Ba3AsPO2Se6 (space group #156) by MS1 (remark: doubtful: the cell and its end members may not have kept one structure) => energy of mixing from Ba3P2O2Se6 and Ba3As2O2Se6 in the P-3m1 structure 1.595 meV/atom